r²SCAN predicts that O interstitial defect in a low-density amorphous InGaZnO4 network (4.75 g cm⁻³) (at a site where it rests at charge 0 as a peroxide ion, with O bonded to Ga at 1.91 Å, Zn at 2.03 Å, and O bonded to Ga at 1.89 Å, Zn at 2.20 Å, Fermi level at the conduction band minimum, against ½O2) (remark: a learned potential made the glass; not checked against measurements, and a related check on crystals missed; one site in one model) has an E_f (q = 0) of 0.91 eV and an E_f (q = -2) of -0.83 eV.
PBEsol ΔSCF on r²SCAN+rVV10 geometries predicts that a Ta atom (in C8H24N4Ta; bonded to 4 N, and to O of the surface) of reacted Ta(NMe2)5 (split into C8H24N4Ta (on O) and C2H6N (on Si)) on dried a-SiO2 slab with a free OH coverage of 1.4 nm⁻² and strained Si exposed at the surface (coverage 0.69 per nm²) (remark: not checked against measurements; one small patch, and a learned potential made the glass; the surface is metastable, as it has a lower form; other products may be lower; less sure for a transition metal in a compound) has a core-level Ta 4f7/2 binding-energy shift (relative to Ta bonded to 5 N in gaseous Ta(NMe2)5) of 0.79 eV.